compound	space group	functional	mean electron effective mass [electron masses]
monoclinic Ce2 K3 S6 Tm1	C2/m	r²SCAN+rVV10	1.90
tetragonal N5 Pm1 Sm4	I4	r2SCAN meta-GGA	0.14
cubic Cs2 F6 Rb1 Y1	Fm-3m	r2SCAN meta-GGA	0.49
rhombohedral Ca1 P6 Sr8	R-3	r²SCAN+rVV10	0.47
monoclinic C10H13NO	P21	r²SCAN+rVV10	6.20
Sn2GeSi	I-42d	r2SCAN meta-GGA	0.03
triclinic Ga2 Ni1 Se4	P1	r2SCAN meta-GGA	7.80
tetragonal lead selenate (PbSeO4)	I41/a	r2SCAN meta-GGA	0.57